First-principles data

crystal  case  functional  remark  result
bare Al(111)  surface Al atom (bonded to 9 Al, and to Co of the adsorbate; 0.2 Å above the adsorbate-free surface's top heavy atom; one of 3 alike) beside intact adsorbed CoCp(CO)2, coverage 0.91 per nm²  PBEsol ΔSCF on r2SCAN+rVV10 geometries  its lab check passed, but had no case like this; partly dissociated, with a bond stretched by over 18%  BE(Al 2p3/2) relative to the Fermi edge with single-line experimental calibration 72.67 eV; Al 2p3/2 relative binding energy (substrate line set to zero) 0.03 eV
bare amorphous Al2O3  surface Al atom (bonded to 3 O, and to C of the adsorbate; level with the adsorbate-free surface's top heavy atom) beside intact adsorbed InMe3, coverage 0.90 per nm²  r2SCAN ΔSCF on r2SCAN+rVV10 geometries  its lab check passed, but had no case like this; one small patch, and a learned potential made the glass; partly dissociated, with a bond stretched by over 18%; its calibration, in a metal, may not carry over; at best metastable, as a reacted form is lower  binding energy E_b of the aluminum 2p3/2 level with respect to the vacuum level of the surface without adsorbates (calibrated to one measured line) 78.78 eV